Simulation summary

bare monoclinic HfO2(-111), surface Hf atom (bonded to 6 O, and to O of the adsorbate; 1.1 Å below the adsorbate-free surface's top heavy atom; one of 3 alike) beside intact adsorbed W(CO)6, coverage 0.76 per nm² by PBEsol ΔSCF on r²SCAN+rVV10 geometries (remark: its lab check passed, but had no case like this; less sure for a transition metal in a compound) => Hf 4f7/2 CLS relative to the substrate component 0.16 eV